First-principles data

compound  space group  theory  density [g/cm³]  mean distance to the nearest neighbour [Å]  lattice constant a [Å]  lattice constant b [Å]  lattice constant c [Å]  β of the conventional cell [°]
monoclinic ordered Ga2Se1.5Te1.5  Cm  HSE06+D3  5.335  2.512  21.35  3.888  6.747  93.10